DFT results

PBEsol ΔSCF on r²SCAN+rVV10 geometries gives a Si atom (bonded to 3 H and N, and to O of the surface) of intact adsorbed SiH3(NiPr2) on pristine monoclinic HfO2(-111) (θ = 0.76 nm⁻²) (remark: not checked against measurements; at best metastable, as a reacted form is lower) a core-level Si 2p3/2 binding-energy shift (relative to Si bonded to 3 H and N in gaseous SiH3(NiPr2)) of -0.74 eV.